{"formula": "Ag5InF8", "sg": "I-4", "case": "neutral Ag-site vacancy (V_Ag) (4-fold site), simulation box of 28 atoms", "xc": "r2SCAN", "mean outward shift of the defect site's first shell of neighbours [Å]": 0.013, "largest shift of a host atom [Å]": 0.375}
{"formula": "TaIrCoAl", "sg": "P4mm", "case": "neutral Al vacancy, 32-atom cell", "xc": "r2SCAN", "mean outward shift of the defect site's first shell of neighbours [Å]": -0.011, "largest shift of a host atom [Å]": 0.054}
{"formula": "HfZr3CN3", "sg": "Pm-3m", "case": "neutral N-on-C antisite, 32-atom cell", "xc": "r2SCAN", "mean outward shift of the defect site's first shell of neighbours [Å]": 0.022, "largest shift of a host atom [Å]": 0.022}
{"formula": "CaMg2Pt9", "sg": "R-3m", "case": "neutral Pt-site vacancy (V_Pt) (12-fold site), simulation box of 36 atoms", "xc": "r2SCAN", "mean outward shift of the defect site's first shell of neighbours [Å]": -0.049, "largest shift of a host atom [Å]": 0.147}
{"formula": "TiAlTa2C4", "sg": "P2/m", "case": "neutral Ta-site vacancy (V_Ta) (site 2 of 2), simulation box of 32 atoms", "xc": "r2SCAN", "mean outward shift of the defect site's first shell of neighbours [Å]": 0.075, "largest shift of a host atom [Å]": 0.095}
{"formula": "BeInAlSe4", "sg": "I-4", "case": "neutral Al on the Be site (Al_Be), simulation box of 56 atoms", "xc": "r2SCAN", "mean outward shift of the defect site's first shell of neighbours [Å]": 0.136, "largest shift of a host atom [Å]": 0.137}
{"formula": "TiPd14Sn", "sg": "P4/mmm", "case": "neutral Pd vacancy (site 5 of 5), 32-atom cell", "xc": "r2SCAN", "mean outward shift of the defect site's first shell of neighbours [Å]": -0.047, "largest shift of a host atom [Å]": 0.099}
{"formula": "ScPdAuAg", "sg": "I-4m2", "case": "neutral Au-on-Sc antisite, 32-atom cell", "xc": "r2SCAN", "mean outward shift of the defect site's first shell of neighbours [Å]": 0.007, "largest shift of a host atom [Å]": 0.053}
{"formula": "Ca2Au4InAl3", "sg": "P-4m2", "case": "neutral Al vacancy (5-fold site), 30-atom cell", "xc": "r2SCAN", "mean outward shift of the defect site's first shell of neighbours [Å]": -0.155, "largest shift of a host atom [Å]": 0.226}
{"formula": "Fe2CoPt", "sg": "I-4m2", "case": "neutral Fe-site vacancy (V_Fe) (site 2 of 2), simulation box of 36 atoms", "xc": "r2SCAN", "mean outward shift of the defect site's first shell of neighbours [Å]": -0.044, "largest shift of a host atom [Å]": 0.152}
{"formula": "padmaite (PdBiSe)", "case": "neutral Pd on the Se site (Pd_Se), simulation box of 24 atoms", "xc": "r2SCAN", "mean outward shift of the defect site's first shell of neighbours [Å]": -0.036, "largest shift of a host atom [Å]": 0.350}
{"formula": "YScN2", "sg": "Pmmm", "case": "neutral Y-site vacancy (V_Y) (site 1 of 2), simulation box of 24 atoms", "xc": "r2SCAN", "mean outward shift of the defect site's first shell of neighbours [Å]": 0.141, "largest shift of a host atom [Å]": 0.166}
{"formula": "K2NaSbCl6", "sg": "R3", "case": "neutral Sb on the Cl site (Sb_Cl) (site 1 of 2), simulation box of 30 atoms", "xc": "HSE06", "mean outward shift of the defect site's first shell of neighbours [Å]": 0.458, "largest shift of a host atom [Å]": 1.659}
{"formula": "In3Ga2P4As", "sg": "Cm", "case": "neutral In-on-Ga antisite (site 1 of 2), 30-atom cell", "xc": "r2SCAN", "mean outward shift of the defect site's first shell of neighbours [Å]": 0.144, "largest shift of a host atom [Å]": 0.151}
{"formula": "Pb4Sn2Se5Te", "sg": "P3m1", "case": "neutral Pb-site vacancy (V_Pb) (site 2 of 4), simulation box of 36 atoms", "xc": "r2SCAN", "mean outward shift of the defect site's first shell of neighbours [Å]": 0.071, "largest shift of a host atom [Å]": 0.191}
{"formula": "BaPt2As2", "sg": "I4/mmm", "case": "neutral As-site vacancy (V_As) (4-fold site), simulation box of 30 atoms", "xc": "r2SCAN", "mean outward shift of the defect site's first shell of neighbours [Å]": 0.117, "largest shift of a host atom [Å]": 0.125}
{"formula": "CdHg2Zn3Se6", "sg": "Pmm2", "case": "neutral Zn-site vacancy (V_Zn) (site 2 of 3), simulation box of 24 atoms", "xc": "r2SCAN", "mean outward shift of the defect site's first shell of neighbours [Å]": -0.084, "largest shift of a host atom [Å]": 0.158}
{"formula": "BaMgAu2Ga", "sg": "I-4m2", "case": "neutral Au-site vacancy (V_Au), simulation box of 25 atoms", "xc": "r2SCAN", "mean outward shift of the defect site's first shell of neighbours [Å]": -0.011, "largest shift of a host atom [Å]": 0.346}
{"formula": "MnCoGa2", "sg": "I4/mmm", "case": "neutral Co-site vacancy (V_Co), simulation box of 32 atoms", "xc": "PBEsol", "mean outward shift of the defect site's first shell of neighbours [Å]": -0.011, "largest shift of a host atom [Å]": 0.036}
{"formula": "Co2Ni2InSb", "sg": "P-6m2", "case": "neutral Ni-site vacancy (V_Ni) (next to 6 Co, 3 In and 2 Sb), simulation box of 36 atoms", "xc": "PBEsol", "remark": "not the ground state", "mean outward shift of the defect site's first shell of neighbours [Å]": -0.030, "largest shift of a host atom [Å]": 0.280}
{"formula": "Sr2Ag2ZrS5", "sg": "C2/m", "case": "neutral Ag vacancy, 30-atom cell", "xc": "r2SCAN", "mean outward shift of the defect site's first shell of neighbours [Å]": -0.056, "largest shift of a host atom [Å]": 0.219}
{"formula": "In6N2P3Sb", "sg": "Pm", "case": "neutral N-site vacancy (V_N) (site 2 of 2), simulation box of 24 atoms", "xc": "r2SCAN", "mean outward shift of the defect site's first shell of neighbours [Å]": 0.098, "largest shift of a host atom [Å]": 0.600}
{"formula": "V2Pd9Bi", "sg": "P4/mmm", "case": "neutral Bi on the Pd site (Bi_Pd) (site 4 of 4), simulation box of 24 atoms", "xc": "PBEsol", "mean outward shift of the defect site's first shell of neighbours [Å]": 0.075, "largest shift of a host atom [Å]": 0.246}
{"formula": "Hf2ZrPd9", "sg": "P4/mmm", "case": "neutral Hf vacancy, 24-atom cell", "xc": "r2SCAN", "mean outward shift of the defect site's first shell of neighbours [Å]": -0.015, "largest shift of a host atom [Å]": 0.149}